First-principles data

[PBE] ScBN2 in Cm, -2% biaxial strain in the (001) plane: lattice parameter a = 14.59 Å, lattice parameter b = 2.820 Å, c-axis lattice parameter = 5.817 Å, ρ = 3.642 g/cm^3, mean NN distance = 1.710 Å, shortest B–X distance (X in the first shell) = 1.426 Å
[PBE+D3(BJ)] SrHgPBr in Pmm2: first-shell Br bond distance (max.) = 3.188 Å